Computed values

We ran HSE06+D3(BJ)//r²SCAN+rVV10 on a single Rh adatom on β-Si3N4(0001) with 6.0 Si-H and 6.0 NH per nm² (including any reaction with the surface) (remark: the same calculation in r2SCAN+rVV10 missed its lab check; it reacts with the surface, and a lower structure may well be missing) and found that its binding energy against the free atom (positive if bound) is 2.84 eV.